Calculated properties

At the PET-OMAD-S (machine-learned potential) level, Sc4Cu4O4SSe3 in P4mm shows a volume per atom of 14 Å^3/atom.

According to HSE06, Rb2NaAlF6 in P-3m1 has a formation energy per atom of -3.2 eV per atom.

At the SOGGA level, Ca3ZnAl3Ge2 in P-62m shows an electronic density of states near the Fermi level (within about 0.2 eV) of 0.349 states/eV per atom.

At the AM05 level, RbLi2As in Fm-3m shows an orientationally averaged effective hole mass (harmonic average) of 0.243 m0.

According to PBEsol, L12 Ni3Ge in Pm-3m (-4.5% biaxial strain in the (111) plane) has a mean Fermi velocity ⟨vF⟩ of 1.659 10⁵ m/s, a strain energy per atom of 69.57 meV atom⁻¹ and an average in-plane stress (tensile positive) of -24.94 GPa.

According to PET-MAD-S 1.6 (machine-learned potential), BaGa2SeSTe2 in Ama2 has a volume per atom of 32 Å^3/atom.

According to PBEsol, SrH2CaO2BrCl in Cm (on the lattice of SrH2PbO2BrCl) has a theoretical smallest valence-to-conduction band gap at the same k-point of 4.363 eV.

At the r2SCAN level, CsMgP in P4/nmm shows a minimum optical phonon frequency ω_min at the Γ point (imaginary modes negative) of 59.50 cm-1, an orientation-averaged phonon thermal conductivity at room temperature of 3.378 W m⁻¹ K⁻¹, a phonon thermal conductivity κph in the plane normal to c at room temperature of 4.540 W m⁻¹ K⁻¹ and an average lattice thermal conductivity of the isotopically pure crystal at room temperature of 3.413 W m⁻¹ K⁻¹.

At the r²SCAN+SOC level, SrMg2Cu in R3m (on the lattice of SrMg2Pt) shows an electronic density of states near the Fermi level (within about 0.2 eV) of 0.627 states/eV per atom and a mean Fermi velocity ⟨vF⟩ of 5.736 10⁵ m/s.

At the PBEsol level, CoCuAl2 in P4/mmm (remark: without LO-TO splitting) shows a highest optical phonon frequency at Γ of 363 cm-1.

According to PBEsol, SnSiO4 in Cmmm has a bulk modulus B of 242 GPa.

At the MS-PBEl level, Cd3PbSe4 in Pmmm shows a theoretical VBM–CBM gap of 0.0 eV.